Mo7Cr (space group R-3m)
functional: DFT-r2SCAN
mean Bader basin volume (Mo): 15.7 Å³
mean Bader basin volume (Cr): 12.2 Å³

BaPd2In3 (space group Cmcm, #63)
functional: DFT-r2SCAN
mean Bader basin volume (Ba): 29.1 Å³
mean Bader basin volume (Pd): 22.3 Å³
mean Bader basin volume (In): 23.8 Å³